According to EAM (force field), a beta-TiCu4(1 0 0) slab (4.5 Å thick layer) has a surface energy of 1.58 J/m².
At the r²SCAN+D3(BJ)-ATM+SOC level, a Sc3Ir2In3(10-10) slab [P-62m] (12.8 Å thick layer) shows a work function of 3.54 eV.